Formula; Functional; Remark; Computed band-gap energy of the gate insulator [eV]
a-Al0.8Tm0.2O1.5/GaAs interface; dielectric-dependent PBE0; "a learned potential made the glass; this method failed its lab check; 4f levels left out"; 6.916
a-Ga0.9Dy0.1O1.5/SiGe3 interface; dielectric-dependent PBE0; "a learned potential made the glass; this method failed its lab check; 4f levels left out"; 4.887
a-Si0.9Al0.1O1.67N0.19/4H-SiC interface; dielectric-dependent PBE0; a learned potential made the glass; 8.091
a-Al0.7Sc0.3O1.5/4H-SiC interface; dielectric-dependent PBE0; a learned potential made the glass; 6.777